Computed values

MoAu5 (space group Cmmm); PBEsol+DMFT (remark: not the ground state); largest lasting moment of a d shell in the paramagnet: 2.468 μB; largest instantaneous moment of a d shell: 2.951 μB